Computed values

Formula, System, Theory, Remark, Result
the gas-phase reaction WO2I2 → WO2I + I, -, a collision-limit estimate on ωB97M-V//PBE0-D3(BJ), not checked against measurements, log10 of an upper bound on the high-pressure rate constant in s⁻¹ at 200 °C -14.5; log10 of an upper bound on the high-pressure rate constant in s⁻¹ at 300 °C -9.0; log10 of an upper bound on the high-pressure rate constant in s⁻¹ at 400 °C -5.1
amorphous In-Ga-Zn oxide (In:Ga:Zn = 1:3:2), "O atom (bonded to 2 Ga and 1 Zn; 3.85 Å from the defect) at an O vacancy holding one H (charge +1; as H on metal; the missing O was bonded to 1 In, 1 Ga and 1 Zn; nearest metals Zn at 1.8 Å, In at 2.2 Å, Ga at 2.7 Å, Zn at 3.3 Å and Zn at 3.7 Å)", r2SCAN meta-GGA, "not checked against measurements; a learned potential made the glass; without the cell's charged background, about 0.2 eV higher per unit of positive charge; with the core hole its sign may differ", initial-state oxygen 1s core-electron binding energy minus its mean value in the film without defects 0.18 eV; initial-state O 1s core-level shift (CLS) from the same atom's binding energy in the pristine structure -0.04 eV
bare Ru(0001), "C atom (bonded to 3 H and Si; C-Si 1.89 Å) of intact adsorbed SiHMe3, coverage 0.99 per nm²", r2SCAN ΔSCF on r2SCAN+rVV10 geometries, "its lab check passed, but had no case like this; at best metastable, as a reacted form is lower", "C 1s binding energy (referenced to the Fermi level, calibrated to one measured line) 283.50 eV"
B-substituted wurtzite Al₀.₆₇Sc₀.₃₃N (16.7% cation-site substitution), "(0001) growth plane, +1% biaxial strain, disorder represented by a single quasi-random Al₂₄Sc₁₆B₈N₄₈ supercell", r2SCAN+rVV10, -, density 3.341 g/cm³; effective IR-active phonon frequency for E ⊥ c 585 cm-1; effective polar phonon frequency for E ∥ c 425 cm-1
Si–H bond scission by OH⁻(aq) in the SiGe model cluster SiH(GeH₃)₂–H, "3 additional explicit water molecules, 1 M etchant, associative mechanism", PBE0-D3(BJ)/SMD//B3LYP-D4, this method missed its lab check, "G_rel of the reactant complex (RC) at 25 °C, with the infinitely separated reactants set to zero 31.3 kJ mol⁻¹; G_rel of the 1st TS (forming Si–O bond, 25 °C, zero at separated reactants) 57.8 kJ mol⁻¹; ΔG of the first intermediate (adduct) vs. separated reactants at 25 °C 28.8 kJ mol⁻¹; free energy of the second transition state (Si–H bond breaking) relative to the isolated reactants at 25 °C 70.4 kJ mol⁻¹; ΔG(IM2) relative to isolated reactants (bond cleaved, new group on central atom, T = 25 °C) 56.2 kJ mol⁻¹; ΔG of the product complex vs. separated reactants (25 °C) -49.6 kJ mol⁻¹"
Nd-substituted wurtzite AlN (16.7% cation-site substitution), "zero stress, one Al₄₀Nd₈N₄₈ SQS supercell, best unconstrained minimum-energy path found for switching 48 f.u.", DFT-LDA, not checked against measurements; the saddle is unconfirmed, ferroelectric switching energy barrier 72.5 meV per formula unit
"GaN, layered hexagonal, buckling suppressed by constraint, cation-site dopants Mg (25%) and Ti (25%)", "stress-free, Ga₂₄Mg₁₂Ti₁₂N₄₈ SQS supercell, one configuration", GGA-PBEsol, not checked against measurements, relative energy with respect to the wurtzite phase 130.0 meV per formula unit
"Si(100)-(2×1), with one H on each dimer atom", "reaction Si-H* + TiI4 → Si-TiI3* + HI, 1.18 nm² cell", HSE06-D3(BJ)//r2SCAN+rVV10, r2SCAN+rVV10 missed its lab check on barriers, energy barrier with respect to the adsorbed state 1.41 eV; ΔETS (vs. separated reactants) 0.60 eV
atomic H adsorbed on a-Al₂O₃ with 7.2 OH nm⁻², adsorbate surface density 0.90 × 10¹⁸ m⁻², r2SCAN+rVV10, "a self-trapped state could be lower; one small patch, and a learned potential made the glass; the surface is metastable, as it has a lower form; a bond of the surface opens", shortest H-O bond length between adsorbate and surface 0.98 Å
a Si dangling bond (backed by three O) near the interface of SiO2 on the polar faces of 4H-SiC, "4.6 Å into the amorphous SiO2 from interface 1, the Si face, (0001), of 4H-SiC against SiO2, total charge 0, reaction: Si-H → bare Si + H on a nearby anion", RPBE, one path at one site in one model; the same calculation in HSE06 missed its lab check, forward activation energy 3.34 eV; energy of the transition state relative to the final state 1.36 eV; total-energy change from initial to final state 1.98 eV
gas-phase reaction Al(CH3CH(CH3)O)(CH3)2 + Si(NH2)4 → Al(CH3CH(CH3)O)(CH3)(NH2) + Si(CH3)(NH2)3, second reactant: a molecular model of an amino group; surface modeled: silicon nitride, transition-state theory with Eckart tunneling on ωB97M-V//ωB97X-D3(BJ), "not checked against measurements; the pair has a much lower bound form, so the molecule may stay on the site instead; another of the model's groups binds in the highest saddle, which may lie too low", log10(k∞/cm³ molecule⁻¹ s⁻¹) at 100 °C -22.4; log10(k∞/cm³ molecule⁻¹ s⁻¹) at 200 °C -21.4; log10(k∞/cm³ molecule⁻¹ s⁻¹) at 300 °C -20.7; log10(k∞/cm³ molecule⁻¹ s⁻¹) at 400 °C -20.2
N_O defect in melt-quenched amorphous InGaZnO₄ (quench rate: 270 K/ps), averaged over sites, HSE06 (relaxed in HSE06), "a learned potential made the glass; not checked against measurements, and a related check on crystals missed; the sites that gave a value needn't be typical", "energy of the oxygen vacancy filling reaction with half a molecule of N₂ (defect charge 0 unfilled and -1 filled, Fermi level at the conduction band minimum, negative if favoured) 0.15 eV; energy of the oxygen vacancy filling reaction with half a molecule of N₂ (defect charge +2 unfilled and -1 filled, Fermi level at the conduction band minimum, negative if favoured) -0.04 eV"
amorphous InGaZnO_x (In/Ga/Zn molar ratio 10/1/1), "O atom (bonded to 3 In and 1 Zn; 2.77 Å from the defect) at an O vacancy holding two H (charge 0; as two H on metals; the missing O was bonded to 3 In and 1 Zn; nearest metals In at 2.1 Å, In at 2.2 Å, Zn at 2.3 Å, In at 3.1 Å and In at 3.2 Å)", LAK on r2SCAN geometries, such values missed their lab check; a learned potential made the glass, oxygen-17 quadrupolar coupling C_Q 3.62 MHz
fcc Cu(111)/Ir(111) bimetal junction with fcc Ir, "stacking from bottom to top, 13:12 coincidence cell, strain ≤ 1.7%, close-packed rows rotated by 16° from one crystal to the next", r2SCAN meta-GGA, an idealized interface, d_interlayer (bottom Cu/top Ir) 2.14 Å; minimum Cu–Ir separation between the underlying Cu and the overlying Ir 2.55 Å
4H-SiC, Niᵢ center, G₀W₀@r2SCAN + r2SCAN relaxation energies, a lower state may be missing; less sure for a partly filled d or f shell; the host's gap may be too narrow; not converged with the cell's size; not checked against measurements, transition level ε(0/+) measured from the VBM 0.65 eV
adsorbed HBr on a bare monoclinic HfO₂ (001) surface, "coverage 0.95 per nm², reacted: split into Br (on Hf) and H (on O), 1 Br-H bond opened", r2SCAN+rVV10, "the surface is metastable, as it has a lower form", "shortest Br-Hf bond length between adsorbate and surface 2.57 Å; shortest H-O bond length between adsorbate and surface 0.96 Å; min. d(H···Br), H-bond with surface O-H as the donor 2.49 Å"